First-principles data

| Formula | Space group | Case | Method | Result |
|---|---|---|---|---|
| CsAcTeSe | R3m | +0.5% uniaxial strain along [11-20] | PBEsol | calculated smallest direct gap 2.147 eV |
| SrWS4 | I41/a | - | PBE0+SOC | calculated smallest direct gap 2.805 eV; shear modulus (Hill average) 10.30 GPa; Young's modulus (Hill average) 27.98 GPa; elastic constant C11 56.29 GPa; elastic constant C12 27.95 GPa; elastic constant C13 24.46 GPa |